Crystal, Symmetry, System, Method, Remark, Result
"initially bare W(110), after adsorbing 10.6 S per nm²", -, "reaction S(g) → S(surface), 0.85 nm² cell", r²SCAN+rVV10, this method missed its lab check, mean reaction energy (from zero up to this coverage) -5.76 eV
SiH3SiHSiH3 adsorbed at 4.0 N(CH3)2 nm⁻² precoverage on the Si-terminated tetragonal WSi2(112) surface, -, in-plane cell area 1.24 nm², optB88-vdW//rev-vdW-DF2, the same calculation in rev-vdW-DF2 missed its lab check on clean surfaces, formation energy (against SiH4(g) and H2(g)) -0.20 eV; change in adsorption energy from the clean surface (positive if weaker) 0.96 eV
"a 2-atom Mg cluster on bare Ge(100), with buckled dimers (p(2×2))", -, "lowest form found, unreacted with the surface", r²SCAN+rVV10, "this method missed its lab check; may include a change of the surface itself; the flat form may be barely stable, or a saddle; the flat form isn't level", binding energy per atom against isolated adatoms (positive if bound) 0.05 eV; energy to detach one atom as an isolated adatom 0.09 eV; energy per atom relative to the bulk metal -0.16 eV; binding energy per atom against free atoms (positive if bound) 1.98 eV
hydroxylated α-Al2O3(0001) slab carrying 15.3 bridging OH groups per square nanometer of surface, -, "Al atom (in C4H10AlO; bonded to O and C, and to 3 O of the surface) of the adsorbed product of the step O-H* + AlMe2(OiPr) → O-AlMe(OiPr)* + CH4, areal coverage of 0.73 per square nanometer", PBEsol ΔSCF on r²SCAN+rVV10 geometries, "its lab check passed, but had no case like this; its calibration, in a metal, may not carry over; the product may have lower forms", "core-level Al 2p3/2 binding energy (from the vacuum level of the adsorbate-free surface, calibrated to one measured line) 77.37 eV"
product complex for the gas-phase silylation reaction SnCl2 + Si2Cl6 → Sn(SiCl3)Cl + SiCl4, -, in the singlet electronic state, ωB97M-V//ωB97X-D3(BJ), not checked against measurements, enthalpy at 298 K relative to the separated reactants 2.5 kJ/mol
ordered In0.25Al0.75As, #215, "interstitial Pd (Pd_i), ordered phase of the alloy", DD-RSH-CAM, a lower state may be missing; this method missed its lab check, highest stable charge 1 e; lowest stable charge 0.00 e
single Rh impurity atom in a bond-switched amorphous SiO2 network at ordinary density, -, "q = 0, ensemble mean over amorphous models, lowest-energy site in each", r²SCAN, this method missed its lab check; the glass is a bond-switching model, distance from Rh to its nearest atom 1.99 Å
B1 magnesia, -, "Mn-for-Mg substitution (MnMg), charge 0, spin 5/2, about Oh symmetry, nucleus: Mn with 6 O at 2.16 Å, part of the defect and with the most spin", r²SCAN on HSE06 geometries, "transition-metal guests' couplings missed their lab check; the orbital term is left out, and may be large", isotropic ⁵⁵Mn hyperfine coupling a -127 MHz; axial ⁵⁵Mn hyperfine coupling b (A∥ = a + 2b) 0.00 MHz